Simulation summary

When the (11-20) surface of Ga3AlN4 [P3m1] (6.3 Å film) is calculated with DFT (PBEsol), the computed bandgap energy is 2.0 eV. Experimentally, Al0.25Ga0.75N (alloy) has an optical gap of 4.2 eV (film, nanostructure, 10 K, approximate absorption edge, waveguide layer in GaN quantum dot heterostructure, photoluminescence excitation).
We ran vdW-DF on AlBN2(11-20) [No. 156] (4.3-Å-thick slab) and found that its valence band maximum below the vacuum level is 5.0 eV.
We ran DFT (PBEsol) on a two-dimensional crystal of Pb2SO and found that its cell length a is 4.493 angstrom, its ⟨dNN⟩ is 2.582 angstrom, its distance between the outermost atomic planes is 2.545 angstrom, its average distance from O to its 4 nearest neighbors is 2.582 angstrom and its average distance from S to its 4 nearest neighbors is 2.582 angstrom.
We ran WC on a two-dimensional crystal of Ge2SiH (H → Br in the outermost H layer) and found that its conduction band minimum below the vacuum level is 4.8 eV.